The Ga-Au pair (Ga_Si–Au_Si) in c-elemental silicon (charge +1, spin 1/2, about Cs symmetry, nucleus: Si with 3 Si at 2.33 to 2.37 Å and 1 Au at 2.44 Å, 4.09 Å from the atom with the most spin, mean of 2 alike) was studied in DD-PBE0 on HSE06 geometries (remark: rough, as it's sensitive to the k-mesh; the isotropic part lacks core polarization), where its isotropic ²⁹Si hyperfine coupling a equals -14.3 MHz and its axial ²⁹Si hyperfine coupling b (A∥ = a + 2b) equals -8.19 MHz.
Within DD-PBE0 on HSE06 geometries, N on C's site next to a vacancy of Si in 3C-SiC in F-43m (3C polytype, charge -1, spin 1, about C3v symmetry, nucleus: Si with 4 C at 1.87 to 1.89 Å, 4.64 Å from the atom with the most spin, mean of 3 alike) (remark: the isotropic part lacks core polarization) is found to have an isotropic ²⁹Si hyperfine coupling a of -1.50 MHz and an axial ²⁹Si hyperfine coupling b (A∥ = a + 2b) of -0.35 MHz.